DFT results

At the PBEsol level, orthorhombic Au1 Ga2 Zn1 (space group Cmcm, orthorhombic) shows a density of states within about 0.2 eV of the Fermi level of 0.258 states/eV per atom.